DFT results

According to r2SCAN, Sc₄SiS₂ (C2/m) has a heat of formation of -1.40 eV atom⁻¹. At the r2SCAN level, Al₂Mo₃Nb₃ (Pmm2) shows a bulk modulus B of 198 GPa. At the r2SCAN, intrinsic part, bands filled at 300 K level, Bi₄Sb₃S (Pm) shows an unconventional spin Hall conductivity (r²SCAN, spin polarisation along the spin flow) of 283 ħ/e S/cm and a spin Hall conductivity (r2SCAN) of 220 ħ/e S/cm. According to r2SCAN, Al₂InN₃ (202̄1) (P6₃mc) (remark: may be polar) has an E_surf of 1.82 J/m2.